DFT results

Sr$_5$S$_4$Se(100) surface in C2/m, film thickness 12.3 Å | hybrid DFT (HSE06) | electron affinity (EA): 2.39 eV
CrAl$_4$, (101)-oriented film, t$_{film}$ ≈ 12 Å, surface ∥ parent {215}_tet | hybrid DFT (HSE06) | computed band gap: 0.00 eV
ZrPd$_2$Cu in Pmmn, substitutional Ta impurity at the Zr site, 1-in-8 replacement | hybrid DFT (HSE06) | electronic density of states near the Fermi level (within about 0.4 eV): 0.326 states/eV per atom
TaNbCrRu, (110)-oriented film, approximately 11 Å thick, with Mn on the outermost Cr sites | r2SCAN-L (remark: doubtful) | electronic density of states near the Fermi level (within about 0.2 eV): 0.760 states/eV per atom
Sc$_6$In$_2$N in Fm$\bar{3}$m, neutral interstitial Kr, 36 atoms per supercell, pure elements as reference | BEEF-vdW (remark: doubtful: it includes the strain energy of another functional's geometry) | formation energy E$_f$: 6.53 eV
HfIrGa5 in P4/mmm, Ge substituting for Ga (12-fold site), 20% Ge | HSEsol | electronic density of states near the Fermi level (within about 0.4 eV): 0.279 states/eV per atom
In5GaN4As2 in Cm | r2SCAN+SOC | electronic density of states near the Fermi level (within about 0.4 eV): 0.063 states/eV per atom
SnGeSi$_4$N$_8$ in Pm | DFT (r2SCAN) | mean interatomic distance between tin and its 4 nearest neighbouring atoms: 1.977 Å | mean interatomic distance between germanium and its 4 nearest neighbouring atoms: 1.844 Å
CoPdP(100) surface in P4/nmm, film thickness 3.6 Å | DFT (r2SCAN) (remark: doubtful) | work function Φ: 4.80 eV
Ba$_2$SiSSe$_3$ in P2$_1$/m, neutral Ba-site vacancy (11-fold site), calculated in a cell of 28 atoms | PBEsol+D3(BJ) | computed max. energy gap near E$_F$: 2.474 eV | computed E$_{LUMO}$ − E$_{HOMO}$: 0.000 eV
BaZn3Al4 in P4/mmm | DFT (r2SCAN) (remark: doubtful) | electronic density of states near the Fermi level (within about 0.4 eV): 0.315 states/eV per atom
Mg$_6$ZnIn$_2$ in P$\bar{6}$2m | HSEsol | electronic density of states near the Fermi level (within about 0.4 eV): 0.344 states/eV per atom